## TiAl$_2$Ge (Cmcm)
r2SCAN results
magnetic moment per atom: 0.00 μ_B/atom